First-principles data

Within r2SCAN, Mn2IrCo2PdAl2 (Imma) is found to have a density of states within about 0.4 eV of the Fermi energy of 0.382 states/eV per atom, a spin polarization near the Fermi level of 24.42 % and a largest single-site spin moment (m_max) of 3.531 μ_B. tetragonal TaVSi₂As₂ (P4mm, no. 99) was studied in r²SCAN-L (remark: doubtful: it includes the strain energy of another functional's geometry), where its enthalpy of formation equals -0.4 eV/atom. tetragonal FeCoNi₂ (I4/mmm, no. 139) was studied in AM05, where its density of states within about 0.2 eV of the Fermi energy equals 0.729 states/eV per atom, its average Fermi velocity equals 3.184 10⁵ m/s, its spin polarization near the Fermi level equals -57.22 % and its largest single-site spin moment (m_max) equals 2.691 μ_B. MgPbSnTe3 (P3m1) was studied in r2SCAN, where its volume per atom equals 31 Å^3/atom. Within r2SCAN, K2CdTiO4 (I-4) (+1.12% shear strain between [001] and [110]) is found to have an E_strained − E_unstrained of 0.149 meV per atom and a σ_shear of 0.245 GPa. Within GW (G0W0 from PBE), orthorhombic ordered Hf₀.₅Zr₀.₅OSe (Pmm2, no. 25) is found to have a calculated direct band gap of 1.622 eV. Within HSE06, tetragonal RbCl₂ (I4/mmm, no. 139) (+1.5% biaxial strain in the (110) plane) is found to have a calculated direct band gap of 4.297 eV, an E_strained − E_unstrained of 1.047 meV per atom and a mean in-plane normal stress in the tension-positive convention of 0.280 GPa. Within PBEsol, monoclinic Y₂FeC₂ (C2/m, no. 12) (+3% biaxial strain in the (001) plane, other dimensions held) is found to have a mean nearest-neighbor separation of 2.083 Å, a minimum first-shell coordination distance d_min of C of 1.859 Å and a largest C–ligand distance in the first coordination shell of 1.877 Å. triclinic C₁₄H₁₈Br₂N₂Pd (P1̄, no. 2) (at 6 GPa) was studied in rVV10, where its calculated direct band gap equals 2.309 eV. Within PBEsol+DMFT, hexagonal Ni₃Co (P6₃/mmc, no. 194) is found to have a calculated VBM–CBM gap of 0.0 eV. Within TASK, orthorhombic Ga₄Al₃Sb₄As₃ (Imm2, no. 44) is found to have a direction-averaged hole mass m_h (harmonic mean) of 0.183 m_e. Within SevenNet-l3i5 (machine-learned potential), NaRhF6 (R-3) is found to have a volume per atom of 16 Å^3/atom. Within SevenNet-0 (machine-learned potential), monoclinic La₂YIn₃Se₆ (C2/m, no. 12) is found to have a lowest zone-center optical phonon frequency (negative if imaginary) of 32.14 cm-1. triclinic C₁₇H₁₅AsO₄ (P1, no. 1) was studied in HSE06+D3(BJ), where its calculated VBM–CBM gap equals 4.0 eV. rhombohedral ScNi₂TaO₆ (R3, no. 146) was studied in PET-OMat-S (machine-learned potential), where its volume per atom equals 11 Å^3/atom. Within HSE06, rhombohedral Ag₃CuSe₂ (R32, no. 155) is found to have a calculated direct band gap of 0.891 eV. tetragonal MoFeIr₂ (P4/mmm, no. 123) (-2.4% uniaxial strain along [001]) was studied in r²SCAN+SOC, where its volume per atom equals 13 Å^3/atom. hexagonal ScAuAl (P6̄2m, no. 189) (on the lattice of ScAuIn) was studied in PBEsol, where its density of states within about 0.2 eV of the Fermi energy equals 0.352 states/eV per atom. tetragonal K₂SnH₅F (I4mm, no. 107) was studied in PBEsol, where its m_e* equals 0.48 m_e. monoclinic CdBH₅ (C2/c, no. 15) (-1.5% biaxial strain in the (001) plane, other dimensions held) was studied in HSE06, where its calculated direct band gap equals 3.647 eV and its direction-averaged hole mass m_h (harmonic mean) equals 0.974 m_e. Within PBEsol, tetragonal ordered Mg₀.₂Hg₀.₈Se₀.₄Te₀.₆ (I4̄m2, no. 119) is found to have an elastic stiffness constant C11 of 67.47 GPa, an elastic stiffness constant C12 of 26.34 GPa, an elastic stiffness constant C13 of 38.42 GPa, an elastic stiffness constant C33 of 52.48 GPa, a Poisson's ratio (Voigt–Reuss–Hill average) of 0.366 and a longitudinal acoustic velocity (polycrystalline average) of 2.933 km s⁻¹. tetragonal MgCoCu₂B (P4/mmm, no. 123) was studied in r2SCAN, where its density of states within about 0.2 eV of the Fermi energy equals 0.556 states/eV per atom. Within rev-vdW-DF2, trigonal ordered Hf₀.₂Zr₀.₈SeTe (P3m1, no. 156) is found to have a calculated VBM–CBM gap of 0.0 eV. Within r²SCAN+D3(BJ), AgGaSTe (P3m1) is found to have a density of 5.970 g/cm3, a mean nearest-neighbor separation of 2.540 Å, a lattice constant a of 3.616 Å and a mean distance d_avg of the 4 nearest atoms from the Ag site of 2.669 Å.